Simulation summary

r2SCAN gives Sn on the In site in LiCuIn2Se4 (I-42m) (site fraction 1/8) an energy of substitution of 1.36 eV.
BEEF-vdW predicts that S on the O site in Ba3SnO (Imma) (site fraction 1/6) (remark: doubtful: it includes the strain energy of another functional's geometry) has an energy of substitution of 1.86 eV.